DFT results

At the r2SCAN+D3(BJ) level, ordered In0.75Ga0.25Te0.25Se0.25S0.5 (Cm, monoclinic) shows a theoretical density of 4.949 g/cm^3, a mean NN distance of 2.512 Å, an a-axis length of 17.02 Å, a unit cell dimension b of 3.974 Å, a c of 6.838 Å and a lattice angle β of the conventional cell of 96.56 °.
At the DFT-PBEsol level, ordered Sr2.5Ca0.5Ag2Hg (C2/m, monoclinic) shows a lowest q = 0 optical phonon frequency ν_opt (minus sign if imaginary) of 28.08 cm⁻¹.
According to r2SCAN+SOC, Al3Zr3Si2C4 (P-3m1, trigonal) has a cell volume per atom of 13.7 Å^3/atom.
At the hybrid DFT (HSE06) level, InAlSb2 (P-4m2) (+2% biaxial strain in the (001) plane) shows a calculated bandgap of 1.03 eV.
At the optB86b-vdW+SOC level, Al4CoAg3 (P4/mmm, tetragonal) shows a net magnetic moment μ of 0.07 Bohr magnetons per atom.
At the evGW0@PBEsol level, Sc2InAlN4 (P2/m) shows a calculated minimum vertical band gap of 2.994 eV.
At the hybrid DFT (HSE06) level, Ga3InNAs3 (Pm, monoclinic) (+1% biaxial strain in the (010) plane) shows an electronic DOS in a window of about ±0.2 eV centered on the Fermi energy of 0.018 states/eV per atom, a strain energy per atom of 2.375 meV atom⁻¹ and a mean in-plane stress σ_∥ (positive = tensile) of 1.814 GPa.
According to DFT-PBEsol, AlLu (Pm-3m, cubic) (-0.8% uniaxial strain along [001]) (remark: without LO-TO splitting) has a highest-frequency Γ mode without LO–TO splitting of 241 cm⁻¹.